First-principles data

Crystal; System; Theory; Remark; Surface stress along the 5.01 Å cell edge (tensile positive) [N/m]; Tension-positive surface stress at right angles to the cell's 5.01 Å side [N/m]; Shear surface stress along the 5.01 Å cell edge (absolute value) [N/m]
slab model of the orthorhombic Pca21 HfO₂ (101) surface (free-standing, 8 cation layers); polar axis: c, positive face: 1 × (O → N) per cell, negative face: 1 × (O → F) per cell, cell area: 36 Å²; r²SCAN+rVV10; not checked against measurements; -1.07; 3.90; 0.57